crystal & symmetry & case & method & maximum spin magnetic moment on a single atom [μB] & experimental value \\
\hline
MnTe2 & Cmce & -1.6% biaxial strain in the (001) plane & HSE06 hybrid DFT & 3.828 & unstrained MnTe2 (cubic, Pa-3): ordered moment 5 μB (for Mn, 4.2 K) \\